Simulation summary

[PBEsol] monoclinic Mg6ZnHgSe6Te2 (Cm): theoretical band gap = 1.40 eV
[HSE03] Ga2Al3P5 (C2), (100) surface, 8.6 Å film: theoretical band gap = 1.03 eV
[r²SCAN+D3(BJ)-ATM] hexagonal Hf4C2SbAs (P-6m2): theoretical band gap = 0.00 eV
[r2SCAN] orthorhombic Rb2Ni3S4 (Fmmm), (110) slab, 10.0 Å film: theoretical band gap = 0.00 eV